First-principles data

crystal & space group & method & result \\
\hline
CdTe & P63/m & r2SCAN+rVV10 & nearest neighbours (Cd–Te) 2.78 Å \\
VCu4Zn5 & P4/mmm & r2SCAN & mean Bader basin volume (V) 12.4 Å³; mean Bader basin volume (Cu) 12.6 Å³; mean Bader basin volume (Zn) 12.9 Å³ \\
orthorhombic SrPt3Ge & #63 & r2SCAN & mean Bader charge (Sr) 1.44 e; mean Bader charge (Pt) -0.68 e; mean Bader charge (Ge) 0.59 e \\
tetragonal ZrMnNiAl5 & #107 & r2SCAN & mean Bader basin volume (Zr) 16.5 Å³; mean Bader basin volume (Mn) 17.7 Å³; mean Bader basin volume (Ni) 19.7 Å³; mean Bader basin volume (Al) 13.2 Å³ \\
monoclinic CrSnF4 & #15 & r2SCAN+U & electrons per atom (filled shells, Cr 3d) 4.3; band centre from the valence band top (filled shells, Cr 3d) -1.50 eV; electrons per atom (filled shells, Sn 5s) 1.9; band centre from the valence band top (filled shells, Sn 5s) -5.09 eV; electrons per atom (filled shells, Sn 5p) 0.7; band centre from the valence band top (filled shells, Sn 5p) -6.56 eV \\
ZrTiAuIn & P4mm & r2SCAN & mean Bader basin volume (Zr) 16.5 Å³; mean Bader basin volume (Ti) 12.3 Å³; mean Bader basin volume (Au) 23.9 Å³; mean Bader basin volume (In) 24.9 Å³ \\
orthorhombic CoNi5 & #65 & r2SCAN & states at the Fermi level per eV per atom of its element (Co 3d) 1.29; states at the Fermi level per eV per atom of its element (Ni 3d) 0.78 \\
orthorhombic ordered Ta0.5Nb0.5Au & #51 & r2SCAN & nearest neighbours (Ta–Au) 2.83 Å; nearest neighbours (Nb–Au) 2.84 Å \\
hexagonal YScGe & #189 & r2SCAN & magnetisation 0.33 T; spin polarisation at Fermi level 82 % \\
Th4Sb2AsP & P2/m & r2SCAN+rVV10 & field gradient Vzz (As) 0.47 ×10²¹ V/m²; field gradient's asymmetry (As) 0.47; quadrupole coupling size (As) 3.53 MHz; highest NQR line (As) 1.83 MHz; field gradient Vzz (P) 0.18 ×10²¹ V/m²; field gradient's asymmetry (P) 0.20 \\
LiTbS2 & R-3m & r2SCAN & electrons per atom (filled shells, Tb 5d) 1.8; electrons per atom (filled shells, S 3p) 4.9; band centre from the valence band top (filled shells, S 3p) -1.77 eV \\
monoclinic K2Co(SeO3)2 & #12 & r2SCAN+U shifted to the HSE06 gap & onset of direct absorption at 1 per μm 5.66 eV; calculated onset above band gap 0.80 eV; onset of direct absorption at 10 per μm 5.89 eV; direct absorption at 589 nm 0.00 per μm; efficiency of an ideal solar cell 0.5 μm thick by direct absorption 0.0 % \\
hexagonal SrAg2Al & #194 & r2SCAN & interband ε2 (3 eV) 2.9; interband ε2 (5 eV) 3.8 \\
orthorhombic La2CuSi3 & #44 & r2SCAN & magnetisation 0.032 T; spin polarisation at Fermi level 7 % \\
hexagonal SrTaGe3 & #194 & r2SCAN & permittivity at 633 nm (ε1) 4.5; permittivity at 633 nm (ε2) 22 \\
triclinic In3ZrF7 & #1 & r2SCAN+rVV10 & mean electron mass 0.67 m_e \\